First-principles data

1. hexagonal AlScCO (space group P6_3mc): PBEsol, with HSE06's band energies acoustic-phonon contribution to the hole resistivity, to the nearest 5% 15 %, hole transport lifetime τ_tr 28 fs, c-axis hole mobility (tetragonal, trigonal or hexagonal crystal) 17 cm² V⁻¹ s⁻¹, μ_h (best axis, full matrix elements) 77 cm² V⁻¹ s⁻¹, abs(S) at n_h = 10¹⁸ cm⁻³ (same model) 510 μV/K, density of states effective mass m*_d of holes from HSE06 bands 1.76 m0